Computed values

r2SCAN run on Zr3Fe20B6 in Fm-3m finished: mean Zr Bader volume = 12.7 Å^3, mean Fe Bader volume = 11.5 Å^3, mean B Bader volume = 9.4 Å^3
r2SCAN run on YMgZr2 in P4mm finished: mean Y Bader volume = 22.9 Å^3, mean Mg Bader volume = 19.1 Å^3, mean Zr Bader volume = 29.6 Å^3